## CaRh2Ge (space group P63/mmc)
r2SCAN meta-GGA results
unscreened Drude ħω_p: 3.41 eV
minimum Drude plasma frequency over polarization directions: 2.30 eV
lowest plasmon excitation energy: 11.01 eV
negative of the ratio of the real to the imaginary part of the permittivity at 633 nm: 0.27
absorptance averaged over the solar spectrum in the opaque limit: 37 %
T_vis of a 10 nm film: 25 %

## tetragonal LaPtCuGe₂ (space group I-4m2)
r2SCAN meta-GGA results
unscreened Drude ħω_p: 5.19 eV
minimum Drude plasma frequency over polarization directions: 4.62 eV
lowest plasmon excitation energy: 14.40 eV
absorptance averaged over the solar spectrum in the opaque limit: 46 %
T_vis of a 10 nm film: 33 %
spectral width of the hyperbolic regime: 0.00 eV